Computed values

Compound, Space group, experiment, Method, Remark, Formation energy [eV per atom]
magnesium tetraboride, Pnma, formation enthalpy = -105.1 kJ/mol (298 K), MACE-MPA-0 (machine-learned potential), -, -0.07
Mn8Co, I4/mmm, -, PET-OMat-S (machine-learned potential), not the ground state, -0.02
K3Na2I5, Immm, -, r2SCAN+SOC, doubtful: it includes the strain energy of another functional's geometry, -1.71
KAuCl2, C2/m, -, DFT-LDA, doubtful: it includes the strain energy of another functional's geometry, -1.10